Calculations on Sc₄SrSi₅O₁₇ (P2₁/m, monoclinic) with HSE06 yield a calculated band gap of 6.52 eV.
Calculations on NaCuMnSe2 (P3m1) with r²SCAN+rVV10 yield a net moment of 0.00 μB per atom.
With r2SCAN, we obtain for ZrAl3-type InPd₃(114) (remark: on (114), with the saddle 0.66 eV below the gas) a barrier to splitting gaseous H2S in r2SCAN of 0.00 eV.
With DD-r²SCANH, we obtain for Mg₃BN₃ (P6₃/mmc, hexagonal) a calculated band gap of 3.53 eV.
With r2SCAN, we obtain for SnCu₃(010) (Cmcm, orthorhombic) a surface energy of 0.91 J/m².
Calculations on thortveitite-type Cd₂As₂O₇ with r²SCAN+rVV10 yield a density of 5.40 g/cm³, an energy above competing phases of 21 meV/atom and a cohesive energy of 4.03 eV/atom.
With r²SCAN+rVV10, we obtain for Al₈In₃MoSb₁₂(21̄1) (P1, triclinic) a surface energy of 0.75 J/m².
Calculations on HfZr5N5 (C2/m) with PBEsol yield a volume of 12.8 Å³ per atom.